Simulation summary

compound; space group; system; theory; remark; result
amorphous In-Ga-Zn-O (In:Ga:Zn = 1:3:6); -; O atom (bonded to 1 Ga and 3 Zn at 1.86 to 2.46 Å), pristine, quenched model 4; r²SCAN; "such values missed their lab check; a learned potential made the glass"; "oxygen-17 quadrupolar coupling C_Q -3.02 MHz; η (EFG) 0.75"
oxygen vacancy in TiN(001)/a-SiO2/TiN(001) stack with 1.7 extra O atoms per nm²; -; 2-fold Si-coordinated site in a-SiO2, 3.8 Å from the electrode's outermost plane at interface 2, 8.6×10¹³ cm⁻²; HSE06; "one site in one model; only its sign was checked against measurements"; ΔΦe, positive for increasing effective work function -0.09 eV
gas-phase reaction Rh(EtCp)(C2H4)2 + H2 → RhH(C2H4)2 + EtCpH; -; -; ωB97M-V//PBE0-D3(BJ); "not checked against measurements; oxidative addition wasn't searched"; "single-step enthalpy barrier at 298 K from separated reactants 175.9 kJ/mol; single-step activation free energy from separated reactants at 298 K and 1 bar 208 kJ/mol; single-step activation free energy from separated reactants at 500 K and 1 bar 232 kJ/mol; single-step activation free energy from separated reactants at 700 K and 1 bar 257 kJ/mol"
bare Si(001) slab with the (2×1) reconstruction; -; band of the Si-H stretch of SiH bonded to two Si and Sn (one mode per cell) at the reacting site after the step SiH4(g) → SiH3* + H* (at the two atoms of one dimer (bare Si and bare Sn)), lateral cell size 2.4 nm²; rev-vdW-DF2; the product may have lower forms; d_avg of the bonds involved in the stretching mode 1.506 angstrom
oxygen vacancy near the a-HfO2/a-InGaZn4O7 interface; -; a-InGaZn4O7 side, 0.9 Å from interface 2, local coordination 1 Hf + 1 In + 2 Zn; HSE06; "one site in one model; the glass itself may hold the carrier; a nearby site is lower; a lower state of another sort isn't counted; not converged with the cell's size; a lower structure may be missing; this method missed its lab check"; "Et − Ev (+2/+1), a-InGaZn4O7 1.51 eV; (+2/+1) charge transition level below the CBM of amorphous InGaZn4O7 0.97 eV; Et − Ev (+2/+1), a-HfO2 1.53 eV; (+2/+1) charge transition level below the CBM of amorphous HfO2 4.03 eV"
copper; #225; V(Cu)-mediated Mo(Cu) diffusion, path: the lowest for long-range travel; r²SCAN; "a rival form or path lies close; the same calculation in PBEsol missed its lab check"; "lowest principal component of the activation elastic dipole tensor, transition state minus the orientation average of the ground state (positive if the crystal expands) -5.4 eV; second-largest eigenvalue of the migration dipole tensor P_sad − ⟨Pgs⟩, ground state averaged over its orientations, positive sign for dilation 1.6 eV; ΔP_max, largest principal elastic dipole of the transition state after subtracting the orientation-averaged ground-state dipole (positive for dilatation of the crystal) 5.0 eV"
a Ge dangling bond (backed by two Si and one Ge) near the interface of SiO2 on relaxed Si0.25Ge0.75(001); -; 1.4 Å into the Si0.25Ge0.75 from interface 1, total charge 0, reaction: Ge• + HF → Ge-F + H; LC-ωPBE; "one path at one site in one model; the released atom ends up bonded, not free; not checked against measurements"; ETS − EIS 1.85 eV
the reaction SiCl2CH3* → SiClCH3* + Cl* on Ni/Si-terminated NiSi(111); -; -; harmonic transition-state theory on r²SCAN+rVV10//rev-vdW-DF2; the same calculation in rev-vdW-DF2 missed its lab check on barriers; "log₁₀ of the forward rate constant kf (s⁻¹) at 200 °C 10.5; log₁₀ of the forward rate constant kf (s⁻¹) at 300 °C 10.9; log₁₀ of the forward rate constant kf (s⁻¹) at 400 °C 11.2; log₁₀(k_−1/s⁻¹), reverse step, per site with θ = 1 for each reacting adsorbate, T = 300 °C 5.4"
clean TiN(100) surface; -; "C atom (in C8H10O2Ru; bonded to 3 H and C; 5.6 Å above the adsorbate-free surface's top heavy atom) of the adsorbed product of the step Ru(dmbd)(CO)3 → Ru(dmbd)(CO)2* + CO* (dmbd = 2,3-dimethylbutadiene), surface coverage 0.86 nm⁻²"; r²SCAN ΔSCF on r²SCAN+rVV10 geometries; "not checked against measurements; the product may have lower forms"; initial-state part of the C 1s shift (relative to C bonded to 3 H and C in gaseous Ru(dmbd)(CO)3, after adding the adsorbate-free surface's work function) -1.37 eV
clean (110) facet of Mo; -; MoCl5 adsorbed, cell footprint 1.12 nm², gas pressure set to 10 Pa; transition-state theory on optB88-vdW//r²SCAN+rVV10; "not checked against measurements; a lower, reacted state exists; its electronic state is in doubt"; log10(equilibrium coverage) of the molecularly adsorbed species at 250 °C, as a fraction of sites and with reactions neglected 0.0
Mn on W's site in free-standing monolayer 2H-WSe2; -; -; rev-vdW-DF2; "its spin or shape changed in this method; such values missed their lab check"; "(0/+1) level relative to the valence band maximum 0.43 eV; (0/+1) level's depth below the conduction band minimum 1.17 eV; (+1/0) charge transition level relative to the vacuum level -4.88 eV; (−1/0) level relative to the valence band maximum 1.30 eV; (−1/0) level's depth below the conduction band minimum 0.30 eV; (0/-1) charge transition level relative to the vacuum level -4.02 eV"
Si0.5Ge0.5(100) (2×1) reconstruction with one Cl on each atom of the dimers; -; etch step Cl(g) → Cl (on its neighbour Si), with the surface's Ge-Si parted (the first reaction of Cl• near the Ge-Si dimer bond of (*Si)2(*SiCl)GeCl), initial first coordination shell of one Si: Cl at 2.04 Å and Ge at 2.38, 2.39, 2.46 Å, in-plane cell area 1.22 nm²; RPBE//r²SCAN+rVV10; "not checked against measurements; one random arrangement of the alloy; without the halogen atom's spin-orbit coupling"; ΔE_ads before reaction (negative if bound) -0.08 eV
*CH2CH → *C2H2 + *H on Mo3Si(110) (Si-terminated); -; -; harmonic transition-state theory on r²SCAN+rVV10//rev-vdW-DF2; the same calculation in rev-vdW-DF2 missed its lab check on barriers; "log₁₀ of the forward rate constant kf (s⁻¹) at 200 °C 6.3; log₁₀ of the forward rate constant kf (s⁻¹) at 300 °C 7.5; log₁₀ of the forward rate constant kf (s⁻¹) at 400 °C 8.3; log₁₀(k_−1/s⁻¹), reverse step, per site with θ = 1 for each reacting adsorbate, T = 300 °C 9.6"
gaseous SeF4; -; name: selenium tetrafluoride; B2GP-PLYP-D3(BJ)//ωB97X-D3(BJ); -; adiabatic electron affinity 2.35 eV
reaction CoCp(CO)* → Co(Cp)* + CO* on Co/Si-terminated CoSi(100); -; -; harmonic transition-state theory on RPBE//rev-vdW-DF2; -; "log₁₀ of the forward rate constant kf (s⁻¹) at 200 °C 8.9; log₁₀ of the forward rate constant kf (s⁻¹) at 300 °C 9.6; log₁₀ of the forward rate constant kf (s⁻¹) at 400 °C 10.0; log₁₀(k_−1/s⁻¹), reverse step, per site with θ = 1 for each reacting adsorbate, T = 300 °C 2.4"
near-interface N dangling bond with two Si back bonds for Si3N4 on polar-oriented GaN; -; 3.4 Å from the N-face GaN (000-1) interface (interface 2) into the amorphous Si3N4; HSE06; "one site in one model; this method missed its lab check"; "(0/-1) charge transition level above the VBM of GaN 1.71 eV; trap level (0/-1) below EC of GaN 1.50 eV; Et − Ev (0/-1), a-Si3N4 1.33 eV; (0/-1) charge transition level below the CBM of amorphous Si3N4 3.12 eV"
aqueous reaction of H3PO4 with Si(NHSiH3)3–NH2 (a molecular model of silicon nitride) to cleave the Si–N linkage; -; with 3 extra explicit water molecules and 1 M etchant, via an associative route; PBE0-D3(BJ)/SMD//B3LYP-D4; "this method missed its lab check; ωB97M-V's Si-N barriers are far below those from measured etch rates"; "Gibbs energy of activation at 25 °C taken as the largest increase from the reactants or any preceding minimum 30.6 kJ/mol; lg(k/s⁻¹) per bond from Eyring theory at 25 °C and c(etchant) = 1 mol/L 7.4"
HfO2/SiO2 (IL)/Si(110); -; "O atom (bonded to 2 Si at 1.60 to 1.61 Å with an angle of 141°; 2.6 Å into the amorphous SiO2 from the SiO2/HfO2 interface nearest the channel's lower face) in a stack"; HSE06 ΔSCF; "atoms' shifts narrowly missed their lab check; one small model of the interface"; O 1s binding energy minus its mean inside the amorphous SiO2 on the top side of the channel -0.33 eV
Zn ad-cluster of 3 atoms on W(110); -; no chemical reaction with the support; RPBE; the same calculation in r2SCAN+rVV10 missed its lab check; energy of the heaped or upright form less the flat-lying form 0.91 eV
m-ZrO2 (001) slab in vacuum (P21/c, 3 cation layers); -; clean slab; one-shot HSE06 on r²SCAN+rVV10 orbitals and geometries; "this method missed its lab check; it may have no barrier to the lower form; only metastable; the k-mesh can miss a band edge"; "ionization energy (IE) from the bulk VBM to the higher of the two faces' vacuum levels 8.40 eV; ionization energy from the bulk VBM at the surface with the lower vacuum level 8.18 eV"
zirconium diboride; #191; AlB2-type phase, under pure shear stress on (10-10) along [0001]; RPBE; -; "true shear stress at a shear strain of 1.4% 3.38 GPa; true shear stress at a shear strain of 3.5% 8.41 GPa; true shear stress at a shear strain of 7% 16.5 GPa; true shear stress at a shear strain of 10.5% 24.1 GPa; true shear stress at a shear strain of 14% 30.9 GPa; true shear stress at a shear strain of 17.5% 36.7 GPa"
decomposition of surface-bound CNH2 to surface NH2 and a C adatom on Si-terminated tetragonal WSi2(112); -; -; optB88-vdW//rev-vdW-DF2; "the same calculation in rev-vdW-DF2 missed its lab check; the surface itself rearranges"; reaction barrier measured from the adsorbed reactant 0.89 eV
amorphous phase of InGaZnO4; -; reaction Zn-O + H2O → Zn-OH + H-O of one molecule with one Zn-O bond, at one 1.97 Å bond of the attacked ZnO4 unit, selected for low transition-state energy, the leaving O bound to 2 Zn and 2 In at 84°, 113° and 166° from the bond; rev-vdW-DF2 on r²SCAN+rVV10 geometries; "barely checked against measurements; a learned potential made the glass; other bonds change too; probably about 0.2 eV too low, to judge by coupled cluster on molecules; the search is unsure in glasses with a metal; includes the molecule's move from another atom, where it may react more easily; the attacked bond doesn't fully break"; activation energy relative to the molecule's lowest-energy state next to the bond 0.37 eV
a 2-atom Rh cluster on monolayer 1T-PtSe2; -; -; r²SCAN+rVV10; "this method missed its lab check; reactions weren't searched for, so a lower one may exist"; energy difference E(surface bonds broken) − E(lowest intact form) -1.56 eV